First-principles data

## FeAlO3 in Pna21
hybrid DFT (HSE06) results
calculated least direct gap: 3.83 eV

## Rb3CsCl4 in Cmmm, no. 65
r2SCAN+rVV10 results
energy above hull: 19 meV/atom
cohesive energy: 3.34 eV/atom
density: 3.00 g/cm³